First-principles data

Experiment gives MgPo (P63/mmc) a density of 6.7 g/cm³ (NiAs type, calculated from lattice parameters). r2SCAN+rVV10 gives NiAs-type MgPo a density of 6.83 g/cm³ and a cohesive energy of 2.85 eV/atom.

DFT (r2SCAN) predicts that intermetallic Ti5WRe4 in R-3m has a density of 12.83 g/cm³, an energy above competing phases of 92 meV/atom, a cohesive energy of 6.47 eV/atom and a states at Fermi level of 1.08 per eV per atom.